DFT results

| Crystal | Space group | Case | Theory | Result |
|---|---|---|---|---|
| Al3AsSe2S | Cm | temperature: 300 | r2SCAN+rVV10 | lattice thermal conductivity in its best direction at 300 K by the Boltzmann equation in r2SCAN 19.96 W/(m K); mean lattice thermal conductivity with one isotope of each element at 300 K by the Boltzmann equation in r2SCAN 14.63 W/(m K); share of the heat-carrying phonons' scattering that is by four-phonon collisions at 300 K by the Boltzmann equation in r2SCAN 10.7 %; free path beyond which half of the heat is carried at 300 K by the Boltzmann equation in r2SCAN 105.8 nm; lattice thermal conductivity along a at 300 K by the Boltzmann equation in r2SCAN 12.52 W/(m K); lattice thermal conductivity along b at 300 K by the Boltzmann equation in r2SCAN 19.96 W/(m K) |
| sodium bismuth telluride (NaBiTe2) | Fd-3m | (100)-oriented surface | r2SCAN | ionization energy 5.08 eV |
| KSrSbO3 | P2_13 | temperature: 300 | Boltzmann equation in r2SCAN | mean width of the phonons, as a share of their frequency, at 300 K by the Boltzmann equation in r2SCAN 21.57 % |
| NbWSi4N8 | Pmma | - | r2SCAN | volume 10.6 Å³ per atom |
| cadmium aluminum antimonide (CdAl3Sb4) | I-42m | (110)-oriented surface | r2SCAN | surface energy 0.60 J/m² |
| Ag2BiNi2V2O8(AsO4) | C2/c | - | r2SCAN+U | calculated least direct gap 2.34 eV |
| mercury zinc beryllium telluride (HgZn2Be7Te10) | P-4m2 | temperature: 300 | HSE06 | lattice thermal conductivity in its best direction at 300 K by the Boltzmann equation in HSE06 10.65 W/(m K); mean lattice thermal conductivity with one isotope of each element at 300 K by the Boltzmann equation in HSE06 9.09 W/(m K); share of the heat-carrying phonons' scattering that is by four-phonon collisions at 300 K by the Boltzmann equation in HSE06 10.6 %; free path beyond which half of the heat is carried at 300 K by the Boltzmann equation in HSE06 47.7 nm; lattice thermal conductivity along a at 300 K by the Boltzmann equation in HSE06 10.65 W/(m K); lattice thermal conductivity along b at 300 K by the Boltzmann equation in HSE06 10.65 W/(m K) |
| calcite LuBO3 | - | - | r2SCAN | shear modulus 70 GPa; Young's modulus 184 GPa |